MnSnSb2O8 (Cmmm), neutral Sn-on-Sb antisite defect, cell size N_atoms = 24 / r2SCAN-L (remark: not the ground state) / density of states within about 0.4 eV of the Fermi level 0.144 states/eV per atom / spin polarisation near the Fermi level 89.03 % / net spin moment of the cell 8.891 μB / largest spin moment on one atom 4.239 μB